Computed values

Ba2PtZnSb2 [Amm2] by r2SCAN -> lattice parameter a 9.909 angstrom, lattice constant b 4.654 angstrom, lattice parameter c 8.010 angstrom, mass density 7.001 g cm⁻³, average distance from each atom to its closest neighbor 2.940 angstrom, average bond length from Zn to its 3 closest atoms 2.679 angstrom
tetragonal CuInNi₂ [No. 123] by r2SCAN -> lattice parameter a 3.818 angstrom, lattice parameter c 3.541 angstrom, mass density 9.513 g cm⁻³, average distance from each atom to its closest neighbor 2.604 angstrom, average bond length from Ni to its 12 closest atoms 2.636 angstrom
hexagonal CrRh₂ [No. 194] by PBEsol -> lattice parameter a 2.640 angstrom, lattice parameter c 12.74 angstrom, mass density 11.13 g cm⁻³, average distance from each atom to its closest neighbor 2.513 angstrom
monoclinic Ag₂BaS₂SeSr [No. 8], at 3 GPa by r2SCAN -> lattice parameter a 14.48 angstrom, lattice constant b 4.340 angstrom, lattice parameter c 5.980 angstrom, mass density 5.434 g cm⁻³, average distance from each atom to its closest neighbor 2.661 angstrom, shortest Se–X distance (X in the first shell) 2.659 angstrom
cubic AlCoNbNi [No. 216] by r2SCAN -> lattice parameter a 5.962 angstrom, mass density 7.443 g cm⁻³, average distance from each atom to its closest neighbor 2.582 angstrom, shortest Ni–X distance (X in the first shell) 2.582 angstrom, maximum first-shell bond length around nickel 2.582 angstrom
Ga3AlAs2Sb2 [R3m] by PBEsol -> lattice parameter a 4.179 angstrom, lattice parameter c 40.85 angstrom, mass density 5.076 g cm⁻³, average distance from each atom to its closest neighbor 2.519 angstrom, shortest Ga–X distance (X in the first shell) 2.460 angstrom, maximum first-shell bond length around gallium 2.651 angstrom
orthorhombic Ba₂Cd₃Ge₄Mg [No. 21] by r2SCAN -> lattice parameter a 6.637 angstrom, lattice constant b 11.31 angstrom, lattice parameter c 6.645 angstrom, mass density 6.172 g cm⁻³, average distance from each atom to its closest neighbor 2.857 angstrom
tetragonal ordered Sn₀.₅Si₀.₅O₂ [No. 82] by HSE06 -> lattice parameter a 5.315 angstrom, lattice parameter c 7.834 angstrom, mass density 3.163 g cm⁻³, average distance from each atom to its closest neighbor 1.672 angstrom